Calculations on a 2D slab of BiSbSeTe2 (space group R3m) (1-layer) with PBE+D3(BJ) yield a mean electron effective mass of 0.10 electron masses.

Calculations on Y4HfZrSi2O14 (space group Cm) with DFT (PBE) yield a mean electron effective mass of 0.50 electron masses.

With rev-vdW-DF2, we obtain for antimony trisulfide (space group P-3m1) a mean electron effective mass of 0.20 electron masses.

Calculations on In5AlAs4P2 (space group Pmm2) with r2SCAN meta-GGA yield a mean electron effective mass of 0.05 electron masses.

Calculations on Cs3KPd2Cl8 (space group Fmmm) with DFT (PBEsol) (remark: doubtful) yield a mean electron effective mass of 1.31 electron masses.

Calculations on In2SeS (space group Pmn2_1) with r2SCAN+D3(BJ)-ATM yield a mean electron effective mass of 0.29 electron masses.

Calculations on a 2D slab of SnPtS4 (space group C2/m) (1-layer) with PBE+D3(BJ) yield a mean electron effective mass of 0.53 electron masses.

Calculations on Ga2SeS (space group Cm) with PBE+D3(BJ) yield a mean electron effective mass of 0.16 electron masses.

With PBE+D3(BJ), we obtain for a 2D slab of berndtite (tin disulfide) (space group P-3m1) (thickness of 4 layers) (remark: doubtful: differences from other cells or methods may come from unequal k-meshes, smearings or other settings) a mean electron effective mass of 0.39 electron masses.

Calculations on a 2D slab of W2MoTeS3Se2 with WC yield a mean electron effective mass of 0.46 electron masses.

Calculations on a 2D slab of Sb4S3Se3 (space group P2/m) (thickness of 2 layers) with DFT-LDA yield a mean electron effective mass of 0.13 electron masses.

Calculations on MnBi2Se2Te2 (space group R-3m) with PBE+D3(BJ) yield a mean electron effective mass of 0.87 electron masses.

Calculations on Mg3HgGe2Se8 (space group C2) with DFT (PBE) yield a mean electron effective mass of 0.14 electron masses.

With DFT (PBE), we obtain for Na2LiCu3Cl6 (space group P31m) a mean electron effective mass of 0.34 electron masses.

Calculations on Cd6S3Te2Se (space group P31m) with revPBE yield a mean electron effective mass of 0.08 electron masses.

With DFT (PBEsol), we obtain for CuAg3I4 (space group P-43m) a mean electron effective mass of 0.15 electron masses.

Calculations on GaAl4AsP4 (space group I-4) with DFT (PBE) (remark: doubtful) yield a mean electron effective mass of 0.33 electron masses.

Calculations on Be2CdZnTe4 (space group Cm) with PBE+D3(BJ) yield a mean electron effective mass of 0.19 electron masses.

With DFT (PBE), we obtain for HfZrSiGeO8 (space group I-4) a mean electron effective mass of 1.61 electron masses.

With PBE+D3(BJ), we obtain for a sheet of MnBi2Te4 (space group R-3m) (2 layers) a mean electron effective mass of 0.65 electron masses.

With r2SCAN meta-GGA, we obtain for Cu4Bi3SbS8 (space group Pm) a mean electron effective mass of 0.50 electron masses.

Calculations on Al4NAs3 (space group I-42m) with rev-vdW-DF2 yield a mean electron effective mass of 0.15 electron masses.

With PBE+D3(BJ), we obtain for Ga8Te3Se3S2 (space group Pm) a mean electron effective mass of 0.12 electron masses.

With PBE+D3(BJ), we obtain for a 2D slab of Sn2S3Se (space group Cm) (1-layer) (remark: doubtful) a mean electron effective mass of 0.36 electron masses.

With PBEsol+SOC, we obtain for a 2D slab of Pb5Ge3Se8 a mean electron effective mass of 0.29 electron masses.

Calculations on Al7P3Sb3As (space group P1) with DFT (PBE) (remark: doubtful) yield a mean electron effective mass of 0.33 electron masses.

Calculations on Ag4Zn2Si2S7O (space group P1) with r2SCAN meta-GGA yield a mean electron effective mass of 0.24 electron masses.

With DFT (PBEsol), we obtain for Mg2Ga3AlO8 (space group R-3m) a mean electron effective mass of 0.30 electron masses.

With LDA+U, we obtain for In2AlGaZn2O8 (space group R3m) a mean electron effective mass of 0.25 electron masses.

With DFT (PBEsol), we obtain for Na4SiGeO6 (space group Cm) a mean electron effective mass of 0.45 electron masses.

With DFT (PBE), we obtain for CsKH6SnO6 (space group R3) a mean electron effective mass of 0.44 electron masses.

Calculations on CdHgZn2S4 (space group Cm) with DFT (PBE) yield a mean electron effective mass of 0.13 electron masses.